Calculated properties

SrGe$_2$ in R$\bar{3}$m, #166
functional: r2SCAN
net spin moment: 0.00 μB/atom

Ru$_3$Si in I4/mmm, #139
functional: r2SCAN
crystal density: 10.44 g/cc
energy above the convex hull of competing phases: 202 meV per atom
atomisation energy per atom: 6.02 eV per atom
density of states at the Fermi level: 0.82 per eV per atom

Mn$_{23}$B$_6$ in Fm$\bar{3}$m, #225
functional: PBEsol+DMFT at 600 K with a fixed double counting, paramagnetic
charge gap of the paramagnetic DMFT solution: 0.0 eV
largest unscreened (instantaneous) local moment along one axis within DMFT: 3.53 Bohr magnetons
DMFT long-time local moment along one axis in the paramagnetic state, maximum over sites: 3.29 Bohr magnetons

(12$\bar{3}$2) Sr$_3$Sc$_2$O$_6$ surface in R$\bar{3}$c, #167
functional: r2SCAN
surface energy σ: 1.19 J m⁻²

Si$_2$O$_3$F$_2$ in P321, #150
functional: r2SCAN
cell volume per atom: 15.3 Å³ per atom

Mn$_3$MoN$_4$ in I$\bar{4}$2m, #121
functional: r2SCAN
crystal density: 5.36 g/cc
energy above the convex hull of competing phases: 16 meV per atom
atomisation energy per atom: 4.91 eV per atom

Cu4FeTiO6 in P-1
functional: r2SCAN+U
net spin moment: 0.00 μB/atom

Mg$_2$IrO$_4$ in C222$_1$, #20
functional: r2SCAN
crystal density: 6.62 g/cc
energy above the convex hull of competing phases: 75 meV per atom
atomisation energy per atom: 5.16 eV per atom